MACE-MPA-0 (machine-learned potential) run on VCo3 in P63/mmc, -1% (10-10) biaxial strain finished: energy relative to the unstrained structure = 3.001 meV per atom, mean in-plane normal stress in the tension-positive convention = -4.485 GPa
r2SCAN run on K2SI3Br3 in Fmm2, +0.8% (001) biaxial strain finished: energy relative to the unstrained structure = 0.213 meV per atom, mean in-plane normal stress in the tension-positive convention = 0.138 GPa
PBEsol run on SrHOF in P63mc, +3% shear strain between [1-100] and [11-20] finished: energy relative to the unstrained structure = 0.717 meV per atom, τ_shear = 0.581 GPa
PBEsol run on BaCu2P2 in P4/nmm, +3% (001) biaxial strain (remark: doubtful) finished: energy relative to the unstrained structure = 13.78 meV per atom
CHGNet 0.3.0+D3(BJ) (machine-learned potential) run on SrTiN2O8 in C2/c, -1.2% biaxial strain in the (100) plane finished: energy relative to the unstrained structure = 1.422 meV per atom, mean in-plane normal stress in the tension-positive convention = -1.756 GPa
PET-OMat-S (machine-learned potential) run on Pt4GeTe5 in R-3m, -1.2% biaxial strain in the (11-20) plane finished: energy relative to the unstrained structure = 2.845 meV per atom, mean in-plane normal stress in the tension-positive convention = -1.711 GPa
r2SCAN+D3(BJ) run on α-oxygen (O), uniaxial ε_[010] = +2%, ε_⊥ = 0 (remark: doubtful: a control may not isolate what it is meant to, or may not be quite as described) finished: energy relative to the unstrained structure = 1.344 meV per atom, uniaxial stress (+ tensile, − compressive) = 0.041 GPa
EAM (force field) run on Pd2Pt2Al in I4/mmm, uniaxial strain ∥ [100]: +2% finished: energy relative to the unstrained structure = 2.907 meV per atom, uniaxial stress (+ tensile, − compressive) = 2.934 GPa